{"compound": "cubic Al (110)/orthorhombic CaB2O4 (001)", "method": "r2SCAN+rVV10", "minimum interfacial distance [Å]": 1.86, "interface dipole [eV]": 1.81}
{"compound": "trigonal Sc2C (0001)/monoclinic Y2SiO5 (20-1), coincidence cell 2", "method": "r2SCAN+rVV10", "minimum interfacial distance [Å]": 2.19, "interface dipole [eV]": 1.74}
{"compound": "R-3c Ti2O3(01-12) on F-43m ZnSe(110)", "method": "r2SCAN+rVV10", "minimum interfacial distance [Å]": 2.04, "interface dipole [eV]": -0.833}
{"compound": "orthorhombic ScGe (001)/orthorhombic AlGaN2 (010) [wurtzite (10-10)]", "method": "r2SCAN+rVV10", "minimum interfacial distance [Å]": 2.10, "interface dipole [eV]": -0.397}
{"compound": "hexagonal WC (11-20)/orthorhombic SrCO3 (001), coincidence cell 2", "method": "r2SCAN+rVV10", "minimum interfacial distance [Å]": 2.19, "interface dipole [eV]": 4.26}
{"compound": "cubic TiC (100)/tetragonal InGaAs2 (100) [zincblende (110)], coincidence cell 3", "method": "r2SCAN+rVV10", "minimum interfacial distance [Å]": 1.98, "interface dipole [eV]": 0.333}
{"compound": "trigonal Ce2N2Se (01-11)/cubic Si (100)", "method": "r2SCAN+rVV10", "minimum interfacial distance [Å]": 1.70, "interface dipole [eV]": -0.941}
{"compound": "P63/mmc Cr2AlC(0001) on P63/mmc LaSeF(0001)", "method": "r2SCAN+rVV10", "minimum interfacial distance [Å]": 2.34, "interface dipole [eV]": -0.0179}
{"compound": "cubic Ag (111)/cubic Na2Te (111)", "method": "r2SCAN+rVV10", "minimum interfacial distance [Å]": 2.95, "interface dipole [eV]": 1.97}
{"compound": "cubic Pb (110)/tetragonal ZrSiO4 (110)", "method": "r2SCAN+rVV10", "minimum interfacial distance [Å]": 2.69, "interface dipole [eV]": -0.414}
{"compound": "hexagonal TaB2 (10-11)/hexagonal CdSe (0001)A", "method": "r2SCAN+rVV10", "minimum interfacial distance [Å]": 2.00, "interface dipole [eV]": -0.374}
{"compound": "I4/mcm TiSb2(112) on P42/mnm ZnF2(101)", "method": "r2SCAN+rVV10", "minimum interfacial distance [Å]": 1.95, "interface dipole [eV]": -0.468}
{"compound": "cubic Ag (111)/tetragonal TlInSe2 (110)", "method": "r2SCAN+rVV10", "minimum interfacial distance [Å]": 2.76, "interface dipole [eV]": 0.849}
{"compound": "cubic Pd (100)/orthorhombic AlInN2 (100) [wurtzite (11-20)], coincidence cell 3", "method": "r2SCAN+rVV10", "minimum interfacial distance [Å]": 2.13, "interface dipole [eV]": 0.951}
{"compound": "cubic Ni (100)/orthorhombic ScAlO3 (100)", "method": "r2SCAN+rVV10", "minimum interfacial distance [Å]": 1.94, "interface dipole [eV]": 1.31}
{"compound": "cubic TbHg (110)/rhombohedral GaF3 (01-12)", "method": "r2SCAN+rVV10", "minimum interfacial distance [Å]": 2.10, "interface dipole [eV]": -3.63}
{"compound": "cubic Au (111)/orthorhombic NdRhO3 (100)", "method": "r2SCAN+rVV10", "minimum interfacial distance [Å]": 2.18, "interface dipole [eV]": 0.640}
{"compound": "hexagonal ThNi2 (10-11)/trigonal GeO2 (10-10)", "method": "r2SCAN+rVV10", "minimum interfacial distance [Å]": 2.07, "interface dipole [eV]": -1.59}
{"compound": "tetragonal ZrS (001)/cubic InAs (110)", "method": "r2SCAN+rVV10", "minimum interfacial distance [Å]": 2.92, "interface dipole [eV]": -1.17}
{"compound": "TaN (11-20) (P-6m2)/hexagonal ScAl3C3 (0001)", "method": "r2SCAN+rVV10", "minimum interfacial distance [Å]": 2.03, "interface dipole [eV]": 2.31}
{"compound": "Fd-3m YRh2(110) on I4/mcm Ba3SiO5(112)", "method": "r2SCAN+rVV10", "minimum interfacial distance [Å]": 2.12, "interface dipole [eV]": 3.93}
{"compound": "cubic Au (110)/tetragonal AlGaAs2 (100) [zincblende (110)]", "method": "r2SCAN+rVV10", "minimum interfacial distance [Å]": 2.48, "interface dipole [eV]": 0.309}
{"compound": "cubic Al (110)/cubic VFeSb (100), coincidence cell 4", "method": "r2SCAN+rVV10", "minimum interfacial distance [Å]": 2.48, "interface dipole [eV]": 0.297}
{"compound": "rhombohedral MgCN2 (11-20)/trigonal SiO2 (10-10), coincidence cell 2", "method": "r2SCAN+rVV10", "minimum interfacial distance [Å]": 1.72, "interface dipole [eV]": -2.04}
{"compound": "I4/mcm CuAl2(211) on P-4m2 CdZnTe2(100) [zincblende (110)]", "method": "r2SCAN+rVV10", "minimum interfacial distance [Å]": 2.59, "interface dipole [eV]": -0.263}
{"compound": "hexagonal NbN (10-11)/cubic Ca3BiN (110)", "method": "r2SCAN+rVV10", "minimum interfacial distance [Å]": 2.01, "interface dipole [eV]": 3.04}
{"compound": "cubic BaMoO3 (100)/tetragonal Cu2CdSiTe4 (001)", "method": "r2SCAN+rVV10", "minimum interfacial distance [Å]": 2.05, "interface dipole [eV]": -1.13}
{"compound": "rhombohedral As (0001)/cubic InP (110)", "method": "r2SCAN+rVV10", "minimum interfacial distance [Å]": 2.40, "interface dipole [eV]": 0.101}
{"compound": "P42/mnm TaO2(101) on Fd-3m ZnAl2O4(111), fit 2", "method": "r2SCAN+rVV10", "minimum interfacial distance [Å]": 1.83}
{"compound": "cubic ThTe (111)/trigonal BaMg2Sb2 (0001)", "method": "r2SCAN+rVV10", "minimum interfacial distance [Å]": 3.12, "interface dipole [eV]": -0.276}
{"compound": "cubic Au (111)/orthorhombic LaInO3 (110)", "method": "r2SCAN+rVV10", "minimum interfacial distance [Å]": 2.20, "interface dipole [eV]": 1.42}
{"compound": "Im-3m Ta(110) on R3c LiNbO3(11-20)", "method": "r2SCAN+rVV10", "minimum interfacial distance [Å]": 1.93, "interface dipole [eV]": 0.757}